Computed values

Calculations on Ca6SnSiO2 [P4/mmm] (P4/mmm order with 33% unlike pairs) with mBEEF yield a total-energy difference E − E(ordered Fm-3m) of -5.316 meV/atom.